Calculated properties

RPBE + transition-state theory with a kT/h prefactor gives a regular Si-O bond near the interface of SiO2 on the polar faces of 4H-SiC (model 4) (1.4 Å into the amorphous SiO2 from interface 1, the Si face, (0001), of 4H-SiC against SiO2, total charge 0, reaction: Si-O + H2O → Si-OH + H-O) (remark: one path at one site in one model; not checked against measurements) a log₁₀ of the forward reaction rate (s⁻¹) including zero-point energy at 125 °C of -5.6, a log₁₀ of the forward reaction rate (s⁻¹) including zero-point energy at 400 °C of 2.2, a log10 kr (s⁻¹, ZPE-corrected, T = 125 °C) of 8.1 and a log10 kr (s⁻¹, ZPE-corrected, T = 400 °C) of 10.3. r2SCAN molecular dynamics predicts that a recoil event initiated on the sulfur sublattice of WS2 (2H, 3-fold W-coordinated PKA, 150 atoms, T = 0 K, r2SCAN+rVV10 lattice constants, PKA direction [-1 0.24 0.76 0.03] at 38° to a bond, impact parameter 0.9 Å on the S atom 3.0 Å ahead) (remark: not checked against measurements) has an E_stored (relaxed defects, E_PKA = 20.6 eV) of 7.16 eV.